First-principles data

scalar-relativistic r2SCAN gives an isolated pair of neutral Mg and Sr atoms (lowest electronic state found) a highest occupied orbital energy (0.2 Å apart) of -4.86 eV, a highest occupied orbital energy (0.25 Å apart) of -4.94 eV, a highest occupied orbital energy (0.3 Å apart) of -4.45 eV, a highest occupied orbital energy (0.35 Å apart) of -3.96 eV, a highest occupied orbital energy (0.4 Å apart) of -3.73 eV and a highest occupied orbital energy (0.45 Å apart) of -3.43 eV.

DFT (r2SCAN) gives an O atom (neighbours Zn at 2.06 Å (which has 3 O), Zn at 2.08 Å (4 O), Zn at 2.09 Å (5 O), In at 2.14 Å (5 O); 2.6 Å from the defect) at an O vacancy holding one H (charge +1; as H on metal; the missing O was bonded to 1 In and 3 Zn; nearest metals Zn at 2.0 Å, Zn at 2.0 Å, In at 2.4 Å, Zn at 2.4 Å and Zn at 3.2 Å) in amorphous indium zinc oxide with an atomic In:Zn ratio of 1:3 (remark: not checked against measurements; a learned potential made the glass; without the cell's charged background, about 0.2 eV higher per unit of positive charge; with the core hole its sign may differ) an initial-state O 1s binding-energy shift (relative to its element's mean in the defect-free film) of -0.24 eV and an initial-state O 1s binding-energy shift (relative to the same atom without the defect) of 0.29 eV.